Simulation summary

Task: estimate the r2SCAN+rVV10 result for hexagonal LaZn5(11-21)/cubic Ni3Si(100).
Answer: work of interfacial separation 3.86 J m-2, shortest distance across the interface 2.32 Å and junction contact potential -1.08 eV

Task: estimate the r2SCAN+rVV10 result for rhombohedral Sr3P2O8(01-15)/tetragonal CuInS2(103).
Answer: work of interfacial separation 1.11 J m-2, shortest distance across the interface 2.20 Å and interfacial dipole shift -1.54 eV

Q: What does r2SCAN+rVV10 give for P-3m1 CaZn2P2(0001) on P2/c GdTaO4(010)?
A: The work of interfacial separation is 0.766 J m-2, the shortest distance across the interface is 2.10 Å and the interfacial dipole shift is 0.750 eV.

Q: What does r2SCAN+rVV10 give for trigonal MgCl2(0001)/monoclinic Te2O5(001)?
A: The work of interfacial separation is 0.150 J m-2, the shortest distance across the interface is 2.99 Å and the interfacial dipole shift is -0.0832 eV.

Q: What does r2SCAN+rVV10 give for F-43m ZnTe(110) on I-42d CdSnAs2(110)?
A: The work of interfacial separation is 1.07 J m-2, the shortest distance across the interface is 2.39 Å and the interfacial dipole shift is 0.0326 eV.

Q: What does r2SCAN+rVV10 give for cubic Cu(100)/tetragonal HfGeO4(001) (remark: this method failed a lab check: work of separation)?
A: The work of interfacial separation is 0.952 J m-2.

Q: What does r2SCAN+rVV10 give for I41/amd CaCrO4(110) on R-3m B6P(0001)?
A: The work of interfacial separation is 2.37 J m-2, the shortest distance across the interface is 1.41 Å and the interfacial dipole shift is -0.145 eV.

Q: What does r2SCAN+rVV10 give for cubic Cr(100)/cubic SrZrO3(100) (remark: this method failed a lab check: work of separation)?
A: The work of interfacial separation is 2.40 J m-2.